Computed values

rev-vdW-DF2 on r2SCAN+rVV10 geometries predicts that the reaction Si-CH3 + H2O → Si-OH + CH4 of one molecule with one Si-CH3 bond in hydrogenated amorphous silicon carbon nitride (SiCN:H) with 39 at.% H (model composition Si₃₆N₂₂C₂₈H₅₄) (one typical scissile bond (1.87 Å), attack at Si bearing 1 H and 3 C, leaving-group C attached to 3 H and 1 Si at 105°, 113° and 114° to the scissile bond) (remark: not checked against measurements; the glass is a bond-switching model) has a reactant complex energy with respect to the isolated molecule and the empty glass of -0.41 eV.